Simulation summary

interstitial F at the coincidence interface of C54 TiSi2(001) with N-terminated wurtzite AlN(000-1), most stable interstitial site that displaces no host atom, one solute atom per 0.79 nm², matched at 4:9 surface cells, rotated by 0.1°, AlN strained by 2.5% and 1.9%, with a the shortest axis and c the longest / r²SCAN (remark: not checked against measurements; an idealized interface, with no sites tried inside the AlN) / segregation energy from an interstitial site in bulk TiSi2 (negative if bound): -3.13 eV